First-principles data

## MoPN (space group #156)
r²SCAN results
net magnetic moment μ: 0.00 Bohr magnetons per atom

## TlAu$_2$Pa (space group #225)
r²SCAN results
net magnetic moment μ: 0.00 Bohr magnetons per atom

## sodium hexafluoroscandate (space group #14)
r2SCAN+rVV10 results
net magnetic moment μ: 0.00 Bohr magnetons per atom

## AlLa$_5$ (space group #189)
r²SCAN results
remark: the magnetic order is undecided
net magnetic moment μ: 0.00 Bohr magnetons per atom

## VBa$_2$N$_3$ (space group #64)
r2SCAN+rVV10 results
net magnetic moment μ: 0.00 Bohr magnetons per atom

## AlTlLi$_2$S$_4$ (space group #121)
r2SCAN+rVV10 results
net magnetic moment μ: 0.00 Bohr magnetons per atom

## NbMoO5Cl (space group Pm)
r2SCAN+rVV10 results
net magnetic moment μ: 0.00 Bohr magnetons per atom

## Sr$_2$KIO$_6$ (space group #148)
r2SCAN+rVV10 results
net magnetic moment μ: 0.00 Bohr magnetons per atom

## cubic caesium silver antimony chloride
r²SCAN results
net magnetic moment μ: 0.00 Bohr magnetons per atom

## Al$_4$Na$_2$O$_7$ (space group #162)
r2SCAN+rVV10 results
net magnetic moment μ: 0.00 Bohr magnetons per atom

## NiSi$_4$P$_3$ (space group #31)
r²SCAN results
net magnetic moment μ: 0.00 Bohr magnetons per atom

## GdAsP$_4$ (space group #11)
r²SCAN results
net magnetic moment μ: 0.00 Bohr magnetons per atom

## Rh$_3$ThB (space group #194)
r²SCAN results
net magnetic moment μ: 0.00 Bohr magnetons per atom

## ThCr2Si2-type Ir$_2$LaSi$_2$
GGA-PBEsol results
net magnetic moment μ: 0.00 Bohr magnetons per atom

## HfCs$_3$Te$_3$I (space group #173)
r2SCAN+rVV10 results
net magnetic moment μ: 0.00 Bohr magnetons per atom

## ThUB24 (space group P4/mmm)
r²SCAN results
net magnetic moment μ: 0.00 Bohr magnetons per atom